Q: What does r2SCAN meta-GGA give for Na₃VO₃S [R3c, no. 161]?
A: The electronic contribution to the dielectric constant is 3.13, the ionic dielectric constant is 3.54, the optical index n is 1.77, the Δn is 0.145, the normal-incidence reflectance below the band gap is 0.077 and the electronic polarizability is 12.6 Å³ per formula unit.

Q: What does r²SCAN and r²SCAN+rVV10 give for CuIn₅Se₄S₄ [P4̄2m, no. 111]?
A: The electronic contribution to the dielectric constant is 7.44, the ionic dielectric constant is 4.15, the optical index n is 2.73, the Δn is 0.070, the normal-incidence reflectance below the band gap is 0.215 and the electronic polarizability is 58.8 Å³ per formula unit.

Q: What does HSE06 hybrid DFT give for Sc₂GeS₄ [Pnma, no. 62]?
A: The electronic contribution to the dielectric constant is 7.48, the optical index n is 2.74, the Δn is 0.152, the normal-incidence reflectance below the band gap is 0.216 and the electronic polarizability is 24.2 Å³ per formula unit.

Task: estimate the HSE06 hybrid DFT result for Ti(PO4)F [C2/c].
Answer: electronic contribution to the dielectric constant 3.44, optical index n 1.86, Δn 0.182, normal-incidence reflectance below the band gap 0.090 and electronic polarizability 8.98 Å³ per formula unit

Task: estimate the r2SCAN meta-GGA result for La₂MoO₆ [P2₁/c, no. 14].
Answer: electronic contribution to the dielectric constant 4.59, ionic dielectric constant 22.2, optical index n 2.14, Δn 0.087, normal-incidence reflectance below the band gap 0.132 and electronic polarizability 17.6 Å³ per formula unit

Q: What does r2SCAN meta-GGA give for AgCuSO₄ [I4̄, no. 82] (remark: has imaginary modes)?
A: The electronic contribution to the dielectric constant is 3.54, the optical index n is 1.88, the Δn is 0.050, the normal-incidence reflectance below the band gap is 0.093, the electronic polarizability is 10.2 Å³ per formula unit and the highest infrared-active longitudinal optical mode frequency is 1119 cm⁻¹.

Q: What does HSE06 hybrid DFT give for AlVO4 [I-4]?
A: The electronic contribution to the dielectric constant is 2.39, the optical index n is 1.55, the Δn is 0.002, the normal-incidence reflectance below the band gap is 0.046 and the electronic polarizability is 9.24 Å³ per formula unit.

Q: What does HSE06 hybrid DFT give for CaBiO₃ [R3, no. 146]?
A: The electronic contribution to the dielectric constant is 5.36, the optical index n is 2.32, the Δn is 0.007, the normal-incidence reflectance below the band gap is 0.158 and the electronic polarizability is 10.6 Å³ per formula unit.

Task: estimate the HSE06 hybrid DFT result for Cu₂CdSiTe₂S₂ [Fmm2, no. 42].
Answer: electronic contribution to the dielectric constant 7.52, optical index n 2.74, Δn 0.170, normal-incidence reflectance below the band gap 0.217 and electronic polarizability 30.5 Å³ per formula unit

Task: estimate the r2SCAN meta-GGA result for Zn(NO3)2 [R-3].
Answer: electronic contribution to the dielectric constant 2.75, ionic dielectric constant 4.77, optical index n 1.66, Δn 0.027, normal-incidence reflectance below the band gap 0.061 and electronic polarizability 8.92 Å³ per formula unit

Q: What does HSE06 hybrid DFT give for barium erbium niobate [Fm3̄m, no. 225]?
A: The electronic contribution to the dielectric constant is 4.22, the optical index n is 2.05, the Δn is 0.000, the normal-incidence reflectance below the band gap is 0.119 and the electronic polarizability is 18.4 Å³ per formula unit.

Task: estimate the r2SCAN meta-GGA result for BaAsO₃ [P1, no. 1].
Answer: electronic contribution to the dielectric constant 3.08, ionic dielectric constant 6.61, optical index n 1.75, Δn 0.062, normal-incidence reflectance below the band gap 0.075 and electronic polarizability 9.04 Å³ per formula unit